Computed values

## In2HfSiO7 (Cm)
DFT (r2SCAN) results
heat of formation: -2.6 eV per atom

## Cu$_{5}$O$_{8}$ (F$\bar{4}$3m, no. 216)
MACE-MPA-0 (machine-learned potential) results
heat of formation: -0.5 eV per atom